Computed values

When ZrHf3TaCo (space group Imm2, #44) is calculated with HSE06 hybrid DFT (remark: doubtful: it includes the strain energy of another functional's geometry), the E_mix (ref. ZrHf4Co and ZrTa4Co, both P4/mmm) is -130.1 meV atom⁻¹.